RuCuAg intermetallic [I4mm], V_Ru^0 center, 27-atom cell
functional: PBEsol
mean outward shift of the defect site's first shell of neighbours: -0.024 Å
largest shift of a host atom: 0.146 Å

ordered Mn3Al0.5Ga0.5C [Fm-3m]
functional: PBE
energy of formation: -0.17 eV/atom

TiNbCo4 intermetallic [F-43m], Ti_Nb^0 center, 24-atom cell, from the pure elements
functional: rev-vdW-DF2
remark: doubtful: it includes the strain energy of another functional's geometry
defect formation energy: -0.47 eV

Ge7S2SeTe4 [Cm], neutral Te vacancy (site 4 of 4), 42-atom cell, from the pure elements
functional: LDA
remark: doubtful: it includes the strain energy of another functional's geometry
defect formation energy: 2.73 eV

hafnium niobium sulfide HfNbS4 [P2/m], sheet, 1 layer
functional: PBE
work function: 5.44 eV

Li [Fm-3m], (001) surface, 8.6 Å film
functional: PET-OMat-S (machine-learned potential)
surface energy: 0.44 J/m2

rock-salt TiN [Fm-3m], (110) surface, 7.4 Å film
functional: PBEsol
work function: 3.09 eV
measured: TiN (Fm-3m): work function 4.6 eV

MoSiC2 [R3m]
functional: PBE
lattice constant a: 3.115 Å
lattice constant c: 16.76 Å